First-principles data

Formula	Case	Functional	Remark	Result
amorphous InGaZnO$_{4}$ with 6.9 OH groups/nm²	O atom (in Cl2HOZr; bonded to H and Zr, and to In of the surface) of the adsorbed product of the step O-ZrCl3* + H2O → O-ZrCl2(OH)* + HCl (earlier: ZrCl4 binds at O-H and loses Cl as HCl), coverage 0.86 per nm²	PBEsol ΔSCF on r2SCAN+rVV10 geometries	not checked against measurements; one small patch, and a learned potential made the glass; the surface is metastable, as it has a lower form; the product may have lower forms	O 1s CLS relative to O coordinated to 2 H in an isolated H$_{2}$O molecule -3.75 eV
α-cristobalite SiO$_{2}$ (101) with silanol number α$_{OH}$ = 4.9 nm⁻² (single silanols)	O atom (in Cl2MoO; bonded to Mo) of the adsorbed product of the step O-MoOCl3* + H → O-MoOCl2* + HCl (earlier: MoOCl4 binds at O-H and loses Cl as HCl), coverage 0.61 per nm²	HSE06 ΔSCF on r2SCAN+rVV10 geometries	not checked against measurements; the product may have lower forms	O 1s binding energy shift relative to O bonded to Mo in gas-phase MoOCl$_{4}$ -1.78 eV